PET-MAD-S 1.6 (machine-learned potential) predicts that the scandium indium gallium nitride ScInGaN₃ in P3m1 has a formation energy of -0.75 eV per atom.
PET-OMat-S (machine-learned potential) gives the cesium palladium arsenide Cs₂PdAs₂ in Cmcm a formation energy of -0.50 eV per atom.
WC predicts that KLiH₂O₂ in Amm2 (remark: doubtful: it includes the strain energy of another functional's geometry) has a formation energy of -1.37 eV per atom.
DFT-PBEsol predicts that intermetallic CaMg₁₄Zr in P6̄m2 has a formation energy of 0.03 eV per atom.
PET-OMat-S (machine-learned potential) predicts that InAl2NAs2 in I-4m2 has a formation energy of -0.35 eV per atom.
DFT-PBE predicts that Er2DyCo3Al8 in Immm has a formation energy of -0.46 eV per atom.
DFT (LDA) predicts that MgSn5O6 in Pm (remark: doubtful: it includes the strain energy of another functional's geometry) has a formation energy of -1.60 eV per atom.
SevenNet-0 (machine-learned potential) gives intermetallic Pd₂Pt₃ in I4/mmm a formation energy of 0.00 eV per atom.